When a Ge vacancy near the interface of SiO2 on Si0.5Ge0.5(001) strained to Si (6.2 Å into the Si0.5Ge0.5 from interface 2, at a site bonded to 2 Ge + 2 Si) is calculated with DFT-HSE06 (remark: one site in one model; shallow levels aren't counted), the stable charge with the Fermi level at the VBM of Si0.5Ge0.5 is 0.00 e and the stable charge with the Fermi level at the CBM of Si0.5Ge0.5 is -2 e.
When a Si vacancy with added 3 H near the interface of pseudomorphic Si0.5Ge0.5 on Si(001) (3.4 Å into the Si from interface 1) is calculated with TASK (remark: one site in one model; shallow levels aren't counted), the stable charge with the Fermi level at the VBM of Si0.5Ge0.5 is 0.00 e and the stable charge with the Fermi level at the CBM of Si0.5Ge0.5 is -1 e.